With PET-OMAD-S (machine-learned potential), we obtain for hcp Y (P63/mmc) (remark: without LO-TO splitting) a highest optical phonon frequency at Γ of 122 1/cm. With optB86b-vdW, we obtain for HfSnTe3S (Pm) (+4.5% shear strain between [010] and [100]) (remark: doubtful) a DOS near E<sub>F</sub> (about ±0.2 eV) of 0.224 states/eV per atom. With GGA-PBEsol, we obtain for ordered Hf<sub>0.5</sub>Zr<sub>0.5</sub>N (No. 187) a ρ of 10.67 g/cm³, a mean nearest-neighbour distance of 2.261 Å, a cell length a of 3.144 Å, a cell parameter along the c axis of 5.414 Å and a ⟨d⟩ from the Zr site to its 6 NNs of 2.271 Å. Calculations on TiCd<sub>2</sub>SiO<sub>6</sub> (No. 225) with MACE-MPA-0+D3(BJ) (machine-learned potential) yield a bulk elastic modulus of 205 GPa.